Within MACE-MPA-0 (machine-learned potential), Ag2S (Cmcm) (-1.2% biaxial strain in the (100) plane) (remark: doubtful: it relaxed to a cell whose proportions differ from the given one's by over 8%) is found to have a strain-induced change in total energy of 0.368 meV per atom and a mean in-plane stress (negative in compression) of -0.188 GPa.
trigonal TiSiC2 (P3m1) was studied in DFT (r2SCAN), where its theoretical band gap Eg equals 1.25 eV.